DFT results

With r2SCAN+rVV10, we obtain for the etch step (*N)3SiF + HF(g) + NH3(g) → (*N)2SiF2 + *NH + NH3(g) (HF breaking the Si-N back bond, with NH3 as the proton's relay) on amorphous Si<sub>3</sub>N<sub>4</sub> with F and NH surface densities of 4.3 and 4.3 nm⁻², respectively (at the silicon atom that originally has one 1.58 Å Si-F bond and 1.73, 1.77 and 1.80 Å Si-N bonds, losing the 1.80 Å bond, 1.16 nm² per cell) (remark: its edge-sharing tetrahedra may be unusually reactive; one patch of a glass that a learned potential made; one site of one small amorphous model; the surface is metastable, as it has a lower form) a zero-point correction to the reaction energy (from the separated reactants to the separated products) of 0.13 eV. With r2SCAN+rVV10, we obtain for the etch step (*O)(*Si)(*SiF)SiF + F(g) → (*O)(*SiF)SiF2 + *Si• (F• breaking the Si-Si back bond; O inserted in one of its back bonds) on Si(100)-(2×1) surface with every surface dimer terminated by one F per atom (1.18 nm² slab cell) (remark: its electronic state is in doubt) a zero-point correction to the reaction energy (from the separated reactants to the product) of 0.06 eV. Calculations on the etch step (*Ge)(*GeH)2GeCl + Cl(g) → (*GeH)2GeCl2 + *Ge• (Cl• breaking the Ge-Ge back bond) on Ge(110) with one H bonded to every outermost Ge atom (1.36 nm² slab cell) with r2SCAN+rVV10 (remark: without the halogen atom's spin-orbit coupling) yield a zero-point correction to the reaction energy (from the separated reactants to the product) of 0.03 eV. Calculations on the etch step (*Si)SiCl3 → *SiCl + SiCl2(g) (SiCl2 leaving; once the site has reacted with 2 HCl) on Cl-terminated Si<sub>0.5</sub>Ge<sub>0.5</sub>(100)-(2×1) with one Cl per dimer atom (the Si whose bonds of 2.04 Å and 2.38 Å are severed, initially bonded to Cl (2.04, 2.04, 2.04 Å) and Si (2.38 Å), simulation cell of 1.22 nm²) with r2SCAN+rVV10 (remark: includes the strain of a crowded layer; may include the relief of strain in an etched pit; one random arrangement of the alloy) yield a zero-point correction to the reaction energy (to the separated products) of -0.06 eV. Calculations on the reaction O-H* + O-Fe(iPr-amd)* → (O)2Fe* + HiPr-amd (later ligand exchange; following O-H* + Fe(iPr-amd)2 → O-Fe(iPr-amd)* + HiPr-amd; the grafted Fe is bonded to one O of the surface; iPr-amd = N,N'-diisopropylacetamidinato) on amorphous SiO<sub>2</sub> with 4.1 OH/nm² (in-plane supercell area 1.45 nm²) with r2SCAN+rVV10 (remark: may be largely strain; one patch of a glass that a learned potential made) yield a zero-point correction to the reaction energy (to the separated products) of 0.03 eV.